r²SCAN on HSE06 geometries gives Zn on In's site next to Zn on In's site in bixbyite In2O3 (space group Ia-3) (charge -1, spin 1/2, on the In site with 6 O at a mean 2.18 Å and the In site with 6 O at a mean 2.19 Å, about C1 symmetry) (remark: this charge is never the stable one) an integrated spin density summed over all In sites of -0.02 electrons, an integrated spin density summed over all O sites of 0.98 electrons and an integrated spin density summed over all Zn sites of 0.04 electrons.